First-principles data

| formula | symmetry | system | theory | remark | result |
|---|---|---|---|---|---|
| ordered Cd0.2Hg0.2Zn0.6S | R3m | - | Stillinger-Weber (force field) | without LO-TO splitting | top zone-centre optical mode 453 cm⁻¹ |
| Bi2O6SnSr | R3 | under 4 GPa pressure | PBEsol | - | lowest zone-center optical phonon frequency (negative if imaginary) 89.84 cm⁻¹; mean clamped-ion dielectric constant 5.769; n∞ (orientational average) 2.402; optical anisotropy Δn (ne − no) -0.102 |
| AgAuCs2K2Sb2 | P-1 | - | rev-vdW-DF2 | - | average volume per atom 37.6 Å3/atom |
| In2AlBN4 | Amm2 | - | PET-OMAD-S (machine-learned potential) | - | lowest zone-center optical phonon frequency (negative if imaginary) -311.6 cm⁻¹ |